Calculated properties

Compound & Case & Theory & Remark & ¹⁷O NMR quadrupolar coupling parameter C_Q [MHz] \\
\hline
amorphous InGaZnO$_{4}$ (a-InGaZnO$_{4}$) & O atom (bonded to 1 Ga and 3 Zn at 1.93 to 2.13 Å), melt-quench model no. 4, without defects & r²SCAN with semicore states & such values missed their lab check; a learned potential made the glass & -1.61 \\